Calculated properties

Task: estimate the LAK on r²SCAN geometries result for an O atom (bonded to 1 In and 2 Ga; 2.89 Å from the defect) at an O vacancy (charge +2; the missing O was bonded to 1 In, 1 Ga and 1 Zn; nearest metals In at 2.2 Å, Zn at 2.7 Å, Ga at 2.8 Å, Zn at 3.0 Å and Zn at 3.2 Å) in low-density non-crystalline InGaZnO4 (mass density 5.24 g/cm³) (remark: such values missed their lab check; a learned potential made the glass).
Answer: ¹⁷O C_Q 4.78 MHz